Calculated properties

Formula & Space group & Theory & Result \\
\hline
rhombohedral SbSiTe3 & #148 & r2SCAN+rVV10 & average self-force constant of Sb 73 N/m; average self-force constant of Si 197 N/m; average self-force constant of Te 86 N/m \\
orthorhombic TbBS3 & #33 & r2SCAN & average self-force constant of Tb 112 N/m; average self-force constant of B 293 N/m; average self-force constant of S 171 N/m \\
tetragonal Ga4SnSb2Te & #121 & r2SCAN+rVV10 & average self-force constant of Ga 121 N/m; average self-force constant of Sn 159 N/m; average self-force constant of Sb 149 N/m; average self-force constant of Te 108 N/m \\
tetragonal La2Zn2SbAsO2 & #99 & r2SCAN & average self-force constant of La 162 N/m; average self-force constant of Zn 69 N/m; average self-force constant of Sb 110 N/m; average self-force constant of As 97 N/m; average self-force constant of O 124 N/m \\
triclinic MnCrO3 & #2 & r2SCAN+U & average self-force constant of Mn 295 N/m; average self-force constant of Cr 342 N/m; average self-force constant of O 222 N/m \\
CuRhGeS4 & Imma & r2SCAN & average self-force constant of Cu 71 N/m; average self-force constant of Rh 309 N/m; average self-force constant of Ge 165 N/m; average self-force constant of S 178 N/m \\
trirutile Bi2MgO6 & - & r2SCAN & average self-force constant of Bi 431 N/m; average self-force constant of Mg 148 N/m; average self-force constant of O 189 N/m \\
rhombohedral Ca2Pd3Ge & #166 & r2SCAN & average self-force constant of Ca 69 N/m; average self-force constant of Pd 102 N/m; average self-force constant of Ge 99 N/m \\